Ti2CSi (space group R-3m) by PET-MAD-S 1.6 (machine-learned potential) -> lowest q = 0 optical phonon frequency ν_opt (minus sign if imaginary) 208.9 1/cm
TaNiAl₂ (space group I4/mmm) by rev-vdW-DF2 -> mean atomic volume 15 A^3/atom
RuPt (space group P-6m2), at 6 GPa by r2SCAN -> cell parameter a 2.741 Å, length of lattice vector c 4.367 Å, theoretical density 17.31 g/cc, ⟨dNN⟩ 2.697 Å, minimum first-shell coordination distance d_min of Pt 2.697 Å, maximum distance from Pt to its first-shell neighbors 2.741 Å
PdNiSi₂ (space group Pmn2₁), +1% uniaxial strain along [001] by optB86b-vdW (remark: doubtful: the average over energy may be far from the value at the Fermi level itself, and can even change the other way) -> mean density of states in a window of roughly ±0.2 eV centred on EF 0.297 states/eV per atom